First-principles data

monoclinic Ta4W3Ru (C2/m, #12) by MACE-MPA-0 (machine-learned potential) -> bulk modulus 293 GPa
orthorhombic WNb2O6 (C222, #21) by MACE-MPA-0 (machine-learned potential) -> bulk modulus 36 GPa
tetragonal Zr5Zn (P4/mmm, #123) by r2SCAN -> bulk modulus 95 GPa
rhombohedral Ca4ZnSe5 (R-3m, #166) by MACE-MPA-0 (machine-learned potential) -> bulk modulus 50 GPa